Simulation summary

When ThRu3 [Cmcm] is calculated with DFT-r2SCAN, the smallest principal plasma frequency is 1.62 eV, the intraband plasma frequency maximised over crystal directions is 4.49 eV, the ħω_p,a is 4.49 eV, the b-axis plasma frequency is 1.62 eV, the intraband plasma frequency for c-axis polarisation is 4.39 eV and the √⟨v_F²⟩ is 3.66 10⁵ m/s.
We ran DFT-HSE06 on Sr12Ta7IO32 [P1] and found that its atomic volume is 15.6 Å³ per atom.
When Cs7Zn12InSe16 [Cm] is calculated with DFT-HSE06, the calculated electronic band gap is 3.28 eV.
We ran a learned potential, on slabs that it relaxed and DFT didn't on CaIn2O4 [Fd-3m] and found that its area-weighted surface energy of the Wulff shape (MLIP-relaxed slabs, no DFT relaxation) is 1.27 J/m², its surface area share of the dominant form in the equilibrium morphology (slabs relaxed by ML potential, not DFT) is 72 %, its Wulff shape flatness (MLIP-relaxed slabs, no DFT relaxation) is 1, its Wulff shape elongation (MLIP-relaxed slabs, no DFT relaxation) is 1 and its equilibrium morphology sphericity (slabs optimised by ML potential, not by DFT) is 0.89.
When ScMgSbTe [P4/mmm] is calculated with DFT-r2SCAN, the net magnetic moment μ is 0.00 μB per atom.
We ran r²SCAN+U on V3O4 [I41md] and found that its net magnetic moment μ is 0.00 μB per atom.
We ran DFT-r2SCAN on AgCuSn5Te7 [P1] and found that its calculated electronic band gap is 0.00 eV.
We ran DFT-r2SCAN on the (110) facet of W2AlSi3 [P4mm] and found that its E_vac − E_F is 4.23 eV.
We ran r²SCAN+rVV10 on CsTh2As2P [P3m1] and found that its shear elastic modulus is 28 GPa and its elastic modulus (E) is 71 GPa.
When MgCd2O3 [P-3m1] is calculated with DFT-HSE06, the calculated smallest valence-to-conduction band separation at the same k-point is 1.70 eV and the calculated electronic band gap E_g with SOC included is 1.69 eV.
When SrLaNiO4 [Cmcm] is calculated with DFT-r2SCAN, the atomic volume is 12.9 Å³ per atom.
When Ba31CaTi7SiN32 [P1] is calculated with HSEsol, the heat of formation is -0.94 eV atom⁻¹.
When CsZnScS3 [Cmcm] is calculated with r²SCAN+rVV10, the D_calc is 3.82 g/cm^3, the ΔE vs. competing phases is -18 meV per atom and the cohesion energy is 4.35 eV atom⁻¹.
We ran DFT-r2SCAN on the (111) surface of Zn15Hf16OsO48 [P1] (remark: perhaps lowered by a distortion) and found that its surface energy γ is 1.71 J/m².
When Ba3SrAl8 [Pmm2] is calculated with DFT-r2SCAN, the atomic volume is 26.8 Å³ per atom.
When NaBaB3O6 [C2221] is calculated with DFT-PBEsol, the heat of formation is -2.54 eV atom⁻¹.